Simulation summary

At the transition-state theory on HSE06-D3(BJ)//r2SCAN+rVV10 level, the reaction O-H* + MoCl5 → O-MoCl4* + HCl at a full inhibitor layer of (dimethylamino)dimethyl(3,3,3-trifluoropropyl)silane (bound by SiMe2(C2H4CF3)(NMe2) + H* → SiC5H10F3* + C2H7N; 2.1 per nm²) on amorphous SiO₂ with 4.1 OH/nm² (1.45 nm² periodic slab, gas held at 10 Pa) (remark: not checked against measurements; an unconfirmed saddle; one patch of a glass that a learned potential made; the slab has a lower form; with estimated vibrations) shows a log10 of the net rate per site in s⁻¹ at 250 °C, for this reaction in the absence of competing ones of -5.9, a log10 of the net rate per site in s⁻¹ at 400 °C, for this reaction in the absence of competing ones of -4.7 and a log10 of the net rate per site in s⁻¹ at 550 °C, for this reaction in the absence of competing ones of -3.9.

At the transition-state theory on r2SCAN+rVV10 level, the reaction Mo(NMe2)4 → Mo(NMe2)3* + NMe2* (Mo(NMe2)4 = tetrakis(dimethylamido)molybdenum) at a full inhibitor layer of aniline (bound by aniline → C6H6N* + ½ H2; 2.7 per nm²), less one molecule per cell, on W(110) (clean surface) (1.48 nm² periodic slab, gas held at 10 Pa) (remark: not checked against measurements; a higher saddle may lie on the way; its electronic state is in doubt; the product can fall back, so it assumes a further step that takes 1 s; with estimated vibrations) shows a log10 of the net rate per site in s⁻¹ at 150 °C, for this reaction in the absence of competing ones of -9.0, a log10 of the net rate per site in s⁻¹ at 250 °C, for this reaction in the absence of competing ones of -10.7 and a log10 of the net rate per site in s⁻¹ at 350 °C, for this reaction in the absence of competing ones of -11.8.

According to transition-state theory on rev-vdW-DF2//r2SCAN+rVV10, the reaction hexyne → C6H9* + H* (by C-H scission; hexyne = 3-hexyne) on disordered RuO2 layer on Ru(0001), with 3.8 OH per nm² (a model of ruthenium's native oxide) (1.57 nm² cell, gas at 10 Pa) (remark: this method missed its lab check on sticking probabilities; its electronic state is in doubt; one patch of a glass that a learned potential made; the product can fall back, so it assumes a further step that takes 1 s; with estimated vibrations) has a log10 of the net rate per site in s⁻¹ at 150 °C, for this reaction in the absence of competing ones of -9.9, a log10 of the net rate per site in s⁻¹ at 250 °C, for this reaction in the absence of competing ones of -11.0, a log10 of the net rate per site in s⁻¹ at 350 °C, for this reaction in the absence of competing ones of -11.7 and a log10 of the net rate per site in s⁻¹ at 450 °C, for this reaction in the absence of competing ones of -12.2.

According to transition-state theory on rev-vdW-DF2//r2SCAN+rVV10, the reaction Ru(EtCp)2 → C14H17Ru* + H* (by C-H scission; Ru(EtCp)2 = bis(ethylcyclopentadienyl)ruthenium) at a full inhibitor layer of butylsilane (bound by SiH3(nBu) → SiC4H11* + ½ H2; 6.1 per nm²) on Cu(111) (clean surface) (1.48 nm² periodic slab, gas held at 10 Pa) (remark: not checked against measurements; a surface atom is drawn up, over an unknown barrier; from a constrained structure, not a true saddle; the final products' energy is unknown; with estimated vibrations) has a log10 of the net rate per site in s⁻¹ at 150 °C, for this reaction in the absence of competing ones of -51.9, a log10 of the net rate per site in s⁻¹ at 250 °C, for this reaction in the absence of competing ones of -42.1 and a log10 of the net rate per site in s⁻¹ at 350 °C, for this reaction in the absence of competing ones of -35.4.

At the transition-state theory on optB88-vdW//r2SCAN+rVV10 level, the reaction Mo(CO)6 → Mo(CO)5* + CO at a full inhibitor layer of octylphosphonic acid (bound by OctPO3H2 + NH2* → PC8H18O3* + NH3; 4.3 per nm²) on a-Si₃N₄ with 4.3 NH₂/nm² and 4.3 NH/nm² (1.16 nm² periodic slab, gas held at 10 Pa) (remark: not checked against measurements; from a constrained structure, not a true saddle; its edge-sharing tetrahedra may be unusually reactive; one patch of a glass that a learned potential made; other bonds change too; the final products' energy is unknown; the slab has a lower form; with estimated vibrations) shows a log10 of the net rate per site in s⁻¹ at 150 °C, for this reaction in the absence of competing ones of -99.6, a log10 of the net rate per site in s⁻¹ at 250 °C, for this reaction in the absence of competing ones of -80.6 and a log10 of the net rate per site in s⁻¹ at 350 °C, for this reaction in the absence of competing ones of -67.7.

At the transition-state theory on r2SCAN+rVV10 level, the reaction O-[C4H12NSi]* + HfCl4 → O-HfCl3* + [C4H12NSi]Cl at a full inhibitor layer of bis(dimethylamino)dimethylsilane (bound by SiMe2(NMe2)2 + H* → SiC4H12N* + C2H7N; 1.8 per nm²) on amorphous Al₂O₃ with 7.2 OH/nm² (1.11 nm² periodic slab, gas held at 10 Pa) (remark: not checked against measurements; an unconfirmed saddle; one patch of a glass that a learned potential made; the separated products may be too high; the slab has a lower form; with estimated vibrations) shows a log10 of the net rate per site in s⁻¹ at 250 °C, for this reaction in the absence of competing ones of -7.6 and a log10 of the net rate per site in s⁻¹ at 350 °C, for this reaction in the absence of competing ones of -5.9.

According to transition-state theory on r2SCAN+rVV10, the reaction Si2Cl6 → Si(SiCl3)Cl2* + Cl* at a full inhibitor layer of butanethiol (bound by BuSH → C4H9S* + ½ H2; 5.6 per nm²) on bare TiN(100) (1.78 nm² cell, gas at 10 Pa) (remark: not checked against measurements; from a constrained structure, not a true saddle; the final products' energy is unknown; the reference layer relaxed to a lower form; with estimated vibrations) has a log10 of the net rate per site in s⁻¹ at 250 °C, for this reaction in the absence of competing ones of -35.6, a log10 of the net rate per site in s⁻¹ at 400 °C, for this reaction in the absence of competing ones of -28.0 and a log10 of the net rate per site in s⁻¹ at 550 °C, for this reaction in the absence of competing ones of -23.1.

At the transition-state theory on optB88-vdW//r2SCAN+rVV10 level, the reaction HfCl4 → HfCl3* + Cl* at a full inhibitor layer of benzoic acid (bound by PhCOOH + OH* → C7H5O2* + H2O; 5.0 per nm²) on amorphous HfO₂ with 6.7 OH/nm² (1.19 nm² periodic slab, gas held at 10 Pa) (remark: not checked against measurements; a higher saddle may lie on the way; one patch of a glass that a learned potential made; the product can fall back, so it assumes a further step that takes 1 s; with estimated vibrations) shows a log10 of the net rate per site in s⁻¹ at 150 °C, for this reaction in the absence of competing ones of -40.8, a log10 of the net rate per site in s⁻¹ at 250 °C, for this reaction in the absence of competing ones of -35.5 and a log10 of the net rate per site in s⁻¹ at 350 °C, for this reaction in the absence of competing ones of -32.0.

At the transition-state theory on r2SCAN+rVV10 level, the reaction HfCp2Cl2 → C10H9Cl2Hf* + H* (by C-H scission; HfCp2Cl2 = dichlorobis(cyclopentadienyl)hafnium) on Co(0001) (clean surface) (0.84 nm² periodic slab, gas held at 10 Pa) (remark: this method missed its lab check on sticking probabilities; assumes that the H is carried off; crowded by its periodic images; the adsorbed molecule has a nearly broken bond; with estimated vibrations) shows a log10 of the net rate per site in s⁻¹ at 150 °C, for this reaction in the absence of competing ones of 4.0, a log10 of the net rate per site in s⁻¹ at 250 °C, for this reaction in the absence of competing ones of 4.1, a log10 of the net rate per site in s⁻¹ at 350 °C, for this reaction in the absence of competing ones of 4.0 and a log10 of the net rate per site in s⁻¹ at 450 °C, for this reaction in the absence of competing ones of 4.0.

According to transition-state theory on HSE06-D3(BJ)//r2SCAN+rVV10, the reaction MoO2Cl2 → MoO2Cl* + Cl* at a full inhibitor layer of 3-hexyne (bound by hexyne + H* → C6H11*; 2.8 per nm²), less one molecule per cell, on wurtzite CoO(0001) with 5.7 bridging OH per nm² (a model of native cobalt oxide) (1.40 nm² periodic slab, gas held at 10 Pa) (remark: not checked against measurements; a lower path may exist; a surface atom is drawn up, over an unknown barrier; from a constrained structure, not a true saddle; the rate leaves out the wait in a deeper state, so may be far too fast; the reference layer relaxed to a lower form; the top may be a constrained point on the way into the layer; with estimated vibrations) has a log10 of the net rate per site in s⁻¹ at 250 °C, for this reaction in the absence of competing ones of -3.6, a log10 of the net rate per site in s⁻¹ at 400 °C, for this reaction in the absence of competing ones of 0.2 and a log10 of the net rate per site in s⁻¹ at 550 °C, for this reaction in the absence of competing ones of 0.9.

According to transition-state theory on HSE06-D3(BJ)//r2SCAN+rVV10, the reaction O-H* + Ru(tmm)(CO)3 → O-Ru(CO)3(tmm·H)* (Ru(tmm)(CO)3 = tricarbonyl(trimethylenemethane)ruthenium) on hydroxylated rutile SnO₂(110) (4.7 terminal and 4.7 bridging OH per nm²) (1.29 nm² periodic slab, gas held at 10 Pa) (remark: r2SCAN+rVV10 missed its lab check on sticking probabilities; a lower path may exist; other bonds change too; sensitive to the slab's thickness; the product can fall back, so it assumes a further step that takes 1 s) has a log10 of the net rate per site in s⁻¹ at 150 °C, for this reaction in the absence of competing ones of -11.4, a log10 of the net rate per site in s⁻¹ at 250 °C, for this reaction in the absence of competing ones of -11.8, a log10 of the net rate per site in s⁻¹ at 350 °C, for this reaction in the absence of competing ones of -12.2 and a log10 of the net rate per site in s⁻¹ at 450 °C, for this reaction in the absence of competing ones of -12.4.

At the transition-state theory on optB88-vdW//r2SCAN+rVV10 level, the reaction Hf(NMe2)4 → C8H23HfN4* + H* (by C-H scission; Hf(NMe2)4 = tetrakis(dimethylamido)hafnium) at a full inhibitor layer of butanethiol (bound by BuSH → C4H9S* + H*; 2.5 per nm²), less one molecule per cell, on bare (100) face of TiC (1.21 nm² periodic slab, gas held at 10 Pa) (remark: not checked against measurements; crowded by its periodic images; the product can fall back, so it assumes a further step that takes 1 s; with estimated vibrations) shows a log10 of the net rate per site in s⁻¹ at 150 °C, for this reaction in the absence of competing ones of -23.5, a log10 of the net rate per site in s⁻¹ at 250 °C, for this reaction in the absence of competing ones of -19.0 and a log10 of the net rate per site in s⁻¹ at 350 °C, for this reaction in the absence of competing ones of -17.8.

According to transition-state theory on optB88-vdW//r2SCAN+rVV10, the reaction O-H* + Ru(dmbd)(CO)3 → O-Ru(CO)3(dmbd·H)* (Ru(dmbd)(CO)3 = tricarbonyl(2,3-dimethylbutadiene)ruthenium) on 4H-SiC(0001) surface with one OH group bonded to each topmost Si (0.98 nm² periodic slab, gas held at 10 Pa) (remark: r2SCAN+rVV10 missed its lab check on sticking probabilities; on the hexagonally stacked one of this polytype's two terraces; the product can fall back, so it assumes a further step that takes 1 s; with estimated vibrations) has a log10 of the net rate per site in s⁻¹ at 150 °C, for this reaction in the absence of competing ones of -23.8, a log10 of the net rate per site in s⁻¹ at 250 °C, for this reaction in the absence of competing ones of -22.4, a log10 of the net rate per site in s⁻¹ at 350 °C, for this reaction in the absence of competing ones of -21.4 and a log10 of the net rate per site in s⁻¹ at 450 °C, for this reaction in the absence of competing ones of -20.6.

At the transition-state theory on rev-vdW-DF2//r2SCAN+rVV10 level, the reaction [C2H3O2]* + Ru(cymene)(chd) → [C2H3O2]Ru(cymene)* + chd (Ru(cymene)(chd) = (1,3-cyclohexadiene)(p-cymene)ruthenium) at a full inhibitor layer of acetic acid (bound by AcOH → C2H3O2* + ½ H2; 7.6 per nm²) on bare Ru(0001) (1.57 nm² cell, gas at 10 Pa) (remark: not checked against measurements; a spectator ligand has slipped on or left its metal; from a constrained structure, not a true saddle; the constraint may raise the top; with estimated vibrations) shows a log10 of the net rate per site in s⁻¹ at 150 °C, for this reaction in the absence of competing ones of -34.6 and a log10 of the net rate per site in s⁻¹ at 250 °C, for this reaction in the absence of competing ones of -28.5.

At the transition-state theory on r2SCAN+rVV10 level, the reaction AlCl3 → AlCl* + Cl* + Cl* at a full inhibitor layer of butanethiol (bound by BuSH → C4H9S* + ½ H2; 5.9 per nm²) on bare Mo(110) (1.54 nm² cell, gas at 10 Pa) (remark: not checked against measurements; from a constrained structure, not a true saddle; the inhibitors move aside, over an unknown barrier; the product can fall back, so it assumes a further step that takes 1 s; the top may be a constrained point on the way into the layer; with estimated vibrations) shows a log10 of the net rate per site in s⁻¹ at 150 °C, for this reaction in the absence of competing ones of -19.6, a log10 of the net rate per site in s⁻¹ at 250 °C, for this reaction in the absence of competing ones of -15.9 and a log10 of the net rate per site in s⁻¹ at 350 °C, for this reaction in the absence of competing ones of -15.0.

At the transition-state theory on rev-vdW-DF2//r2SCAN+rVV10 level, the reaction Si-H* + Si3H8 → Si-SiH2(SiH3)* + SiH4 on Si(110), with one H on each top Si atom (1.25 nm² cell, gas at 10 Pa) (remark: this method missed its lab check on sticking probabilities; with estimated vibrations) shows a log10 of the net rate per site in s⁻¹ at 150 °C, for this reaction in the absence of competing ones of -24.8, a log10 of the net rate per site in s⁻¹ at 250 °C, for this reaction in the absence of competing ones of -20.1, a log10 of the net rate per site in s⁻¹ at 350 °C, for this reaction in the absence of competing ones of -17.0 and a log10 of the net rate per site in s⁻¹ at 450 °C, for this reaction in the absence of competing ones of -14.7.

According to transition-state theory on r2SCAN+rVV10, the reaction [C4H9S]* + MoO2Cl2 → Cl* + [C4H9S]MoO2Cl at a full inhibitor layer of butanethiol (bound by BuSH → C4H9S* + H*; 4.4 per nm²), less one molecule per cell, on bare NiSi(010), in the setting Pnma, whose b is the shortest axis (1.13 nm² cell, gas at 10 Pa) (remark: not checked against measurements; other bonds change too; the reference layer relaxed to a lower form; the slab has a lower form; with estimated vibrations) has a log10 of the net rate per site in s⁻¹ at 250 °C, for this reaction in the absence of competing ones of 3.9, a log10 of the net rate per site in s⁻¹ at 400 °C, for this reaction in the absence of competing ones of 3.4 and a log10 of the net rate per site in s⁻¹ at 550 °C, for this reaction in the absence of competing ones of 2.7.

At the transition-state theory on HSE06-D3(BJ)//r2SCAN+rVV10 level, the reaction MoO2(acac)* + H2 → MoHO(OH)(acac)* on amorphous Ta₂O₅ with adsorbed O-MoO₂(acac)* (OH density 4.7 per nm²) from the reaction of MoO₂(acac)2 with O-H* that releases acetylacetone (1.27 nm² periodic slab, gas held at 10 Pa) (remark: not checked against measurements; one patch of a glass that a learned potential made; the precursor's own reaction is doubtful; the product can fall back, so it assumes a further step that takes 1 s; the reference surface relaxed to a lower form; the slab has a lower form; with estimated vibrations) shows a log10 of the net rate per site in s⁻¹ at 150 °C, for this reaction in the absence of competing ones of -21.1, a log10 of the net rate per site in s⁻¹ at 250 °C, for this reaction in the absence of competing ones of -19.2, a log10 of the net rate per site in s⁻¹ at 350 °C, for this reaction in the absence of competing ones of -18.0 and a log10 of the net rate per site in s⁻¹ at 450 °C, for this reaction in the absence of competing ones of -17.0.

According to transition-state theory on rev-vdW-DF2//r2SCAN+rVV10, the reaction C6H11O* + H* → C6H12O at a full inhibitor layer of 3-hexyne (bound by hexyne + H* → C6H11*; 2.7 per nm²) on a-WO₃ surface (4.1 OH nm⁻²) representing the native oxide of tungsten (1.46 nm² periodic slab model) (remark: r2SCAN+rVV10 missed its lab check on layers' densities and losses; one patch of a glass that a learned potential made; the loss may only thin the layer) has a log10 of the net rate per site in s⁻¹ at 150 °C, for this reaction in the absence of competing ones of -6.7, a log10 of the net rate per site in s⁻¹ at 250 °C, for this reaction in the absence of competing ones of -3.0, a log10 of the net rate per site in s⁻¹ at 350 °C, for this reaction in the absence of competing ones of -0.5 and a log10 of the net rate per site in s⁻¹ at 450 °C, for this reaction in the absence of competing ones of 1.3.